crystal & symmetry & case & theory & remark & ¹¹⁹Sn isotropic hyperfine parameter [MHz] & A_dip(¹¹⁹Sn) (A∥ = A_iso + 2A_dip) [MHz] \\
\hline
rutile SnO2 & P42/mnm, tetragonal & complex of an Al atom occupying a Sn lattice site and a Sb atom occupying a Sn lattice site, charge +1, spin 1/2, about C1 symmetry, nucleus: Sn with 6 O at 2.03 to 2.22 Å, 2.22 Å from the atom with the most spin, the higher in isotropic coupling's size of 2 such & r²SCAN on HSE06 geometries & the isotropic part lacks core polarization & 123 & 5.99 \\